Calculated properties

The recoil ejection of Al from the surface of bare RuAl(110) (kick along the outward normal to the Al atom, which has 6 Al-Ru and 4 Al-Al bonds to the surface and lies 0.01 Å below the highest atom, 1.00 nm² cell at 0 K, one trajectory after a recoil of 7.821 eV) was studied in r2SCAN molecular dynamics, where its E_kin,⊥ of the Al atom at 7.29 fs equals 7.29 eV, its E_kin,⊥ of the Al atom at 15 fs equals 6.22 eV, its E_kin,⊥ of the Al atom at 22 fs equals 5.10 eV, its E_kin,⊥ of the Al atom at 31.51 fs equals 3.80 eV, its E_kin,⊥ of the Al atom at 42.53 fs equals 2.84 eV and its E_kin,⊥ of the Al atom at 52.99 fs equals 2.25 eV.